DFT results

formula	symmetry	functional	remark	result
Li2TeCl6	P-31m	r²SCAN+D3(BJ)	-	theoretical max. energy gap near EF 2.936 eV; theoretical HOMO-LUMO energy gap ΔEHL 2.936 eV
K5CoPoO2	P4/mmm	B1WC	doubtful	theoretical max. energy gap near EF 1.881 eV